DFT results

* In5GaTeSe5 [Cm], two-dimensional (2D) nanosheet, 1-layer: rVV10 average electron effective mass 0.16 mₑ
* Cs2SnPbSe6 [P1]: PBEsol ΔH_f -0.58 eV/atom
* Cs4RbCuSb2 [R-3m], (10-10)-oriented surface, 9.1 Å thick film: PBEsol E_surf 0.24 J/m^2
* 1T-HfS2 [P-3m1], Mg incorporated on the Hf sublattice (MgHf), 1-in-9 replacement: r²SCAN theoretical largest energy gap near the Fermi level 1.397 eV, theoretical occupied-unoccupied gap 0.000 eV [experiment: undoped HfS2 (P-3m1): band gap 1.96 eV (indirect)]